{"formula": "La3Ru2Sn7", "sg": "Cmmm", "xc": "r2SCAN meta-GGA", "perceptual lightness L*": 76, "a* value": -1, "b* coordinate in CIELAB colour space": 2, "chroma C*": 3}
{"formula": "La2RuIr3Ga4", "sg": "P-4m2", "xc": "r2SCAN meta-GGA", "La 5d PDOS per atom integrated over occupied states": 2.0, "lanthanum 5d band centre (filled states only, Fermi level at zero) [eV]": -2.86, "La 4f PDOS per atom integrated over occupied states": 0.2, "lanthanum 4f band centre (filled states only, Fermi level at zero) [eV]": -1.81, "Ru 4d PDOS per atom integrated over occupied states": 7.5, "ruthenium 4d band centre (filled states only, Fermi level at zero) [eV]": -1.73}
{"formula": "La5As4Te", "sg": "Immm", "xc": "r2SCAN+rVV10", "perceptual lightness L*": 64, "a* value": 2, "b* coordinate in CIELAB colour space": 0.00, "chroma C*": 2}
{"formula": "Pd6AlSb2", "sg": "P-62m", "xc": "r2SCAN meta-GGA", "Pd 4d PDOS per atom integrated over occupied states": 9.4, "palladium 4d band centre (filled states only, Fermi level at zero) [eV]": -3.35, "Al 3p PDOS per atom integrated over occupied states": 2.1, "aluminum 3p band centre (filled states only, Fermi level at zero) [eV]": -3.98, "Sb 5s PDOS per atom integrated over occupied states": 1.6, "antimony 5s band centre (filled states only, Fermi level at zero) [eV]": -10.28}
{"formula": "Ca2Co3As4", "sg": "P-4m2", "xc": "r2SCAN meta-GGA", "shear modulus of elasticity [GPa]": 55.5, "Young modulus [GPa]": 138, "Poisson's ratio ν": 0.24, "theoretical density [g cm⁻³]": 5.88, "hydrostatic bulk modulus [GPa]": 88.8, "elastic anisotropy index Aᵁ": 0.21}
{"formula": "Rb3GdBr2Cl4", "sg": "C2", "xc": "r2SCAN+rVV10 shifted to the HSE06 gap", "RI (long-wavelength limit)": 1.54, "electronic dielectric constant": 2.36, "n(589 nm)": 1.55, "optical anisotropy Δn in the long-wavelength limit": 0.013, "birefringence value (Δn) at λ = 589 nm": 0.014, "reciprocal dispersive power": 50}
{"formula": "RbSc(CO3)2", "sg": "C2/c", "xc": "r2SCAN meta-GGA", "energy above the convex hull [meV atom⁻¹]": 11, "energy of cohesion [eV per atom]": 5.96, "theoretical density [g cm⁻³]": 3.12}
{"formula": "tetragonal WO3", "sg": "P4/ncc", "xc": "r2SCAN meta-GGA", "⟨q_Bader⟩(W) [e]": 3.19, "⟨q_Bader⟩(O) [e]": -1.06}